Simulation summary

Calculations on the (10-11) facet of mu-Ta7Ni6 (NM calculation) with r²SCAN yield a surface energy σ of 2.84 J m-2.
Calculations on Co2Te3O8 (space group C2/c) with r2SCAN+U+rVV10 yield an average volume per atom of 14.4 A^3/atom.
With r2SCAN, harmonic, we obtain for tetragonal LiCu2Ga4 (space group #123) a r2SCAN wavenumber of the lowest Γ-point optical phonon (negative when imaginary) of 83 cm⁻¹, a largest vibrational wavenumber at the Brillouin-zone centre (r2SCAN, LO shift omitted) of 389 cm⁻¹, a lowest wavenumber of the cell-doubling phonons calculated with r2SCAN (negative if imaginary) of 48 cm⁻¹, a largest imaginary phonon frequency (r2SCAN, given as negative, 0 if none) of 0 cm⁻¹, a highest phonon frequency calculated with r2SCAN of 402 cm⁻¹ and a centre of gravity of the r²SCAN vibrational density of states of 170 cm⁻¹.
Calculations on rhombohedral Cs4BaF6 (space group #167) with r²SCAN yield a D_calc of 4.56 g/cm3, an E_compound − E_competing phases of 54 meV/atom and an E_coh of 4.08 eV per atom.
Calculations on monoclinic NaMnSi2O6 (space group #15) with r2SCAN+U yield a shear elastic modulus of 70 GPa and a Young's modulus E of 177 GPa.
With Boltzmann equation in the hybrid HSE06, with S's mass set to 79, we obtain for Be2SeS (space group P-4m2) (temperature: 300, mass of: S, mass: 79.0) a relative coherence contribution to the lattice thermal conductivity at 300 K (BTE, HSE06, mass of one element modified) of 0.05 %, a proportion of heat-carrying phonon scattering due to 4-phonon interactions at 300 K (Peierls-Boltzmann equation, HSE06 hybrid functional, one element assigned a different mass) of 8.3 %, a κ_L-weighted median phonon MFP at 300 K (HSE06 BTE, one element's atomic mass modified) of 134.9 nm, a lattice thermal conductivity along the a axis at 300 K from the Boltzmann transport equation using HSE06, with the mass of one element altered of 119.68 W/m-K, a b-axis lattice thermal conductivity κ_lat at 300 K with mass substitution on one element (HSE06, phonon BTE) of 119.68 W/m-K and a lattice thermal conductivity along the c axis at 300 K (BTE, HSE06) with the atomic mass of one element altered of 113.25 W/m-K.
With r²SCAN, we obtain for monoclinic tellurium pentoxide (Te2O5) (space group #4) a D_calc of 5.58 g/cm3, an E_compound − E_competing phases of -7 meV/atom and an E_coh of 3.68 eV per atom. In the lab, Te2O5 (P21) shows a density of 5.69 g/cm³.
Calculations on monoclinic Mg2Cd2TeSe3 (space group #8) with r2SCAN+rVV10 yield a shear elastic modulus of 15 GPa and a Young's modulus E of 41 GPa.
With r²SCAN, we obtain for orthorhombic Li3BiO4 (space group #31) a D_calc of 5.15 g/cm3, an E_compound − E_competing phases of 38 meV/atom and an E_coh of 3.93 eV per atom.
Calculations on the (112) facet of CuAu-I ordered InGaAs2 with r2SCAN+rVV10 yield a surface energy σ of 0.74 J m-2.
With Boltzmann equation in r2SCAN, we obtain for monoclinic Cu2TiSe3 (space group #12) a proportion of κ_L due to wave-like phonon tunnelling at 300 K (Boltzmann equation, r2SCAN) of 7.17 %, an anisotropy factor κ_lat(max)/κ_lat(min) at T = 300 K from the BTE with the r2SCAN meta-GGA of 1.94, a κ_lat along the lowest-conductivity axis (T = 300 K, BTE, r²SCAN) of 1.48 W/m-K, an average frequency-normalised phonon linewidth at 300 K (Boltzmann transport, r2SCAN) of 3.62 % and a mean phonon thermal conductivity at 300 K calculated with the r2SCAN functional of 2.27 W/m-K.
Calculations on B2 FeCo (space group Pm-3m) with r²SCAN yield a proportion of the positive part of the thermal expansion coefficient α at 300 K cancelled by phonons with Grüneisen parameter γ < 0, from the r2SCAN functional of 0.00 % and a direction-averaged CLTE at 300 K (full QHA with r2SCAN) of 8.3 ×10⁻⁶ K⁻¹.
Calculations on the (100) facet of tetragonal GaTiTaO6 (space group #102) with r²SCAN yield a surface energy σ of 1.12 J m-2.
With r2SCAN+U, we obtain for Mg3NiO4 (space group Pm-3m) a phonon mean free path at 50% cumulative lattice thermal conductivity at 300 K (BTE, r2SCAN+U) of 197.4 nm and a relative weight of four-phonon processes in the scattering of heat-conducting phonons at 300 K (r2SCAN+U Boltzmann transport) of 5.8 %.
Calculations on the (10-11) facet of trigonal Ni3Be2Si (space group #164) (NM calculation) with GGA-PBEsol yield a surface energy σ of 2.30 J m-2.
Calculations on Cu2FeSiS4 (space group Pmn21) with r²SCAN yield a net magnetic moment μ of 0.00 Bohr magnetons per atom.
Calculations on triclinic Ca3Ru2O9 (space group #2) with r²SCAN yield an average volume per atom of 13.2 A^3/atom.
With HSE, we obtain for Cd5Al2Te8 (space group I-4m2) a net magnetic moment μ of 0.00 Bohr magnetons per atom.
With r²SCAN, we obtain for cubic WMo3 (space group #225) a net magnetic moment μ of 0.00 Bohr magnetons per atom.
Calculations on the (0001) facet of alpha-hafnium metal with r²SCAN yield a surface energy σ of 1.95 J m-2.
With r²SCAN, we obtain for the (110) facet of monoclinic CuPdF4 (space group #12) a surface energy σ of 0.64 J m-2.
With r²SCAN, we obtain for tetragonal DyScSb (space group #129) a mean imaginary relative permittivity ε″ due to interband transitions in the 800–2500 nm range of 18.5, a mean absorption cross section per unit volume of a small sphere in water at wavelengths from 700 to 1350 nm of 7.7 μm² per μm³ and a mean absorption cross section per unit volume of a small sphere in water at wavelengths from 400 to 700 nm of 14.7 μm² per μm³.
Calculations on orthorhombic Bi3MgO7 (space group #62) with G0W0 from r2SCAN yield a G0W0 band narrowing at the Fermi level (r2SCAN starting point) of -6 %, an occupied quasiparticle bandwidth from one-shot GW on r2SCAN of 5.80 eV and a Fermi-level renormalisation factor Z from single-shot GW on r²SCAN of 0.584.
With HSEsol, we obtain for orthorhombic Ca2PdH4 (space group #62) a static relative permittivity of 15.0.
With GGA-PBEsol, we obtain for zinc-blende indium monobismuthide a D_calc of 7.09 g/cm3, an E_compound − E_competing phases of 63 meV/atom and a N(E_F) of 0.08 per eV per atom.
With r²SCAN, we obtain for Nb5Se2 (space group I4/mmm) a D_calc of 7.61 g/cm3, an E_compound − E_competing phases of 9 meV/atom, an E_coh of 5.84 eV per atom and a N(E_F) of 0.67 per eV per atom.
Calculations on tetragonal CaZn11 (space group #141) with r²SCAN yield a lowest principal value of ρ_e-ph at 300 K from r2SCAN with any correction for spin-orbit interaction of 14.43 μΩ cm.
Calculations on orthorhombic Ti4SiN2 (space group #63) with r²SCAN yield a room-temperature resistivity of 47.5 μΩ cm.
Calculations on GaVO4 (space group P2/c) with r²SCAN yield an E_f of -2.29 eV per atom.
Calculations on rhombohedral Y2Ni3Rh (space group #166) with r²SCAN yield an rms electron velocity at the Fermi level of 2.84 10⁵ m/s, a ħω_p,a of 3.70 eV, a Drude plasma frequency for E ∥ b of 3.70 eV and a c-axis plasma energy ħω_p of 3.69 eV.
Calculations on monoclinic Zn2Ge2SbAs3 (space group #5) with AMSET without the carriers' screening of phonons (r2SCAN's bands fitted to HSE06's, with spin-orbit coupling) yield an electron mobility at 300 K (AMSET) of 15059 cm²/Vs, a Seebeck coefficient calculated with AMSET at 300 K and an electron concentration of 10¹⁹ cm⁻³ of -73 uV/K, a μ_e (AMSET, 300 K, second-best axis) of 14652 cm²/Vs, a polar optical phonon scattering rate of electrons in the pure crystal at 300 K of 1.7 per ps, a fraction of electron scattering due to polar phonons in the pure crystal at 300 K of 89 % and an electrical conductivity σ calculated with AMSET for 10¹⁹ cm⁻³ electron doping at 300 K of 2748 S/cm.
Calculations on monoclinic Ag2Ga2Se3S (space group #5) with phonons at Γ and the response to a field (r2SCAN) yield a static relative permittivity supplied to AMSET of 10.3 and an effective polar-optical-phonon (POP) energy of 25 meV.